Compound & System & Method & Wiberg bond order (WBO) of the molybdenum–nitrogen bond to the leaving group & net atomic charge of the molybdenum centre from intrinsic atomic orbitals [e] & IAO partial charge of the leaving nitrogen atom [e] & Wiberg index for the partially formed Mo-F bond \\
\hline
first transition state in the aqueous cleavage of the Mo-N bond of MoO2(OH)-NHMoO2OH (a cluster model of the oxidised surface of a nitride of Mo) by HF with H3O⁺ & 3 further explicit waters, etchant at 1 mol/L, its parts already together, a path on which the metal first binds the new group; at this point: Mo-F forms and H transfer & ωB97M-V/SMD//B3LYP-D4 & 0.55 & 1.89 & -0.94 & 0.05 \\